crystal; symmetry; case; theory; remark; result
Sb8Se9S3; P-1; (01-1) surface, ending in 2 Se over 2 Se; r2SCAN+rVV10; -; "E_SS − E_V (filled surface states) 0.12 eV; direction-averaged surface stress (tensile positive) 0.2 N/m"
2H-aluminium nitride; -; La(Al) center, in the growth that favours it most; r2SCAN with HSE06 band edges; further charges may be stable; "defect formation energy of the +1 charge state for E_F at the valence band edge 2.23 eV; defect formation energy of the 0 charge state for E_F at the valence band edge 3.13 eV; defect formation energy of the -1 charge state for E_F at the valence band edge 8.99 eV; defect formation energy of the -2 charge state for E_F at the valence band edge 15.28 eV"
InAl3Sb4; P-43m; (100) surface, ending in half a plane of InAl over 2 Sb, from the bulk band edges; r2SCAN+rVV10; -; CBM depth below vacuum 3.82 eV
tetragonal TlS; I4/mcm; (301) surface, ending in S over 2 Tl; r2SCAN+rVV10; -; direction-averaged surface stress (tensile positive) 0.1 N/m
orthorhombic CaTi2O5; Pbam; Vac(Ti) center, site 4e at 0 0 0.24, in the growth that favours it most; r2SCAN with HSE06 band edges; further charges may be stable; defect formation energy with E_F halfway between the VBM and CBM 4.82 eV
tetragonal Ba2Sb; I4/mmm; (110) surface, outermost layer a half layer of Ba, subsurface BaSb; r2SCAN+rVV10; -; surface energy 0.44 J m-2
cubic Hf3Si; Pm-3m; (100) surface, outermost layer HfSi, subsurface 2 Hf; DFT (r2SCAN); -; work function Φ 3.53 eV
tetragonal Y3RuPd2; P4/mmm; (100) surface, outermost layer a half layer of Y, subsurface RuPd2; DFT (r2SCAN); -; direction-averaged surface stress (tensile positive) 1.0 N/m
triclinic InGa7O12; P-1; Vac(O) center, site 2i at 0.06 0.27 0.04, in the growth that favours it most; r2SCAN with HSE06 band edges; further charges may be stable; "defect formation energy of the +2 charge state for E_F at the valence band edge -3.78 eV; defect formation energy of the +1 charge state for E_F at the valence band edge -1.01 eV; defect formation energy of the 0 charge state for E_F at the valence band edge 1.26 eV"
Mg2SnBr6; P-31m; -; r2SCAN+rVV10; -; ΔH_f -1.38 eV/atom
monoclinic LiPrO2; P2_1/c; Li(Pr) center, in the growth that favours it most; r2SCAN with HSE06 band edges; further charges may be stable; defect formation energy with E_F halfway between the VBM and CBM 0.04 eV
cubic titanium mononitride; Fm-3m; diffusion of the Co(Ti)-Vac(Ti) complex, rock-salt; DFT (r2SCAN); The lowest form has the vacancy as far from the guest as the definition allows, so they may repel, and be kept together only by the definition; "3D migration barrier 3.11 eV; highest transition-state energy among solute hops 1.50 eV"
rhombohedral Y8SiAs4S3; R-3m; (0001) surface, outermost layer SiS3, subsurface 4 Y and, on the other side, outermost layer 4 Y, subsurface 4 As; DFT (r2SCAN); -; "averaged surface energy E_surf 2.00 J m-2; mean tensile surface stress τ (in-plane average) 0.0 N/m"
tetragonal Co2GaAl; P4/mmm; (001) surface, outermost layer a half layer of Co, subsurface GaAl; DFT (r2SCAN); -; magnetic moment within the atomic spheres of the uppermost Co atoms 1.74 μB
tetragonal BaAgSeF; P4/nmm; self-trapped hole; DFT (r2SCAN); no self-trapped carrier was found; polaron stabilization energy 0.00 eV
YMgCu4; F-43m; dilute Mn solute; DFT (r2SCAN); it replaces Mg; "enthalpy of solution at saturation 0.16 eV; volume change -3.1 Å³ per solute atom; μ_solute 4.3 μB"